Calculated properties

Ca₂MnPt₇P₃ (space group #119) was studied in r2SCAN, where its shear modulus equals 56.6 GPa, its Young's modulus equals 152 GPa, its Poisson ratio equals 0.34, its density equals 12.1 g/cm³, its hydrostatic bulk modulus equals 163 GPa and its universal anisotropy index equals 0.01.
Cu₂MnO₄ (space group #43) was studied in r²SCAN+U, where its nearest neighbours (Cu–O) equals 1.83 Å and its nearest neighbours (Mn–O) equals 1.89 Å.